Calculated properties

1. InB3N2As2 (space group Imm2): PBE+D3(BJ) E_f 0.37 eV atom⁻¹
2. Al3In2As3Sb2 (space group Cm): PET-OMAD-S (machine-learned potential) E_f -0.21 eV atom⁻¹
3. B₂NP (space group P4̄m2): RPBE E_f -0.32 eV atom⁻¹
4. ordered Hg₀.₇₅Zn₀.₂₅ (space group Pm3̄m): GGA-PBE (remark: doubtful: it includes the strain energy of another functional's geometry) E_f 0.15 eV atom⁻¹
5. titanium(IV) oxide(B): r²SCAN (remark: doubtful: it includes the strain energy of another functional's geometry) E_f -3.34 eV atom⁻¹ [experimental value: TiO2 (TiO2 type): formation enthalpy = -945 kJ/mol]
6. LuScFe4O8 (space group C2/m): GGA-PBEsol (remark: not the ground state) E_f -1.97 eV atom⁻¹
7. Y₂MnCoPb₂ (space group P4̄m2): LDA (remark: doubtful: it includes the strain energy of another functional's geometry) E_f -0.18 eV atom⁻¹
8. InGaS2 (space group P3m1): LDA (remark: doubtful: it includes the strain energy of another functional's geometry) E_f -0.73 eV atom⁻¹